formula & symmetry & system & method & remark & substitution energy E_sub [eV] \\
\hline
monoclinic As2BaMgSn & #9 & calcium replacing barium, 1 of 6 replaced & DFT (PBEsol) & - & 0.57 \\
rhombohedral ordered In0.5Ga1.5NAs & #160 & silicon replacing nitrogen (next to 3 Ga and 1 In), 1 of 8 replaced & DFT (PBEsol) & doubtful & -0.06 \\
fergusonite GdO4Ta & #15 & cadmium replacing gadolinium, 1 of 4 replaced & MACE-MPA-0 (machine-learned potential) & - & 7.32 \\
Nb2IrSi2 & C2/m & Al substituting for Si (next to 1 Ir, 7 Nb and 1 Si), 1 in 12 & PET-OMAD-S (machine-learned potential) & - & 0.86 \\
tetragonal Ge4Ir3La2Mg & #115 & indium replacing magnesium, 1 of 4 replaced & HSE06 hybrid DFT & - & 0.36 \\
monoclinic CsSe8Ti5 & #12 & bismuth replacing selenium (site 3 of 4), 1 of 16 replaced & HSE06 hybrid DFT & doubtful: it includes the strain energy of another functional's geometry & 2.49 \\
cubic O2Ru & #205 & yttrium replacing ruthenium, 1 of 8 replaced & HSE06 hybrid DFT & - & -5.09 \\
SrPt6Ga4 & P-6m2 & Pb substituting for Ga (9-fold site), 1 in 12 & r2SCAN+SOC & - & 2.51 \\